Simulation summary

According to RPBE-D3//r2SCAN+rVV10, GeCl4 adsorbed on the clean, buckled-dimer Si(100)-p(2×2) surface (coverage 0.85 per nm², reacted: split into GeCl2 (on Si) and 2 × Cl (on Si), 2 Ge-Cl bonds opened) (remark: the same calculation in r2SCAN+rVV10 missed its lab check; other products may be lower) has a reactive adsorption energy from the gas (negative if exothermic) of -4.57 eV.